| Formula | Symmetry | Case | Theory | Mean distance to the nearest neighbour [Å] | Distance between the film's outermost nuclei [Å] | Shortest distance between two atoms [Å] |
|---|---|---|---|---|---|---|
| SrScAgSSe2(110) surface | Cmcm | 11.5-Å-thick slab | HSE | 2.607 | 11.73 | 2.464 |
| La2AgSi3 | P-6m2 | (11-20) surface, 4.2 Å film | r²SCAN | 2.635 | 2.849 | 2.426 |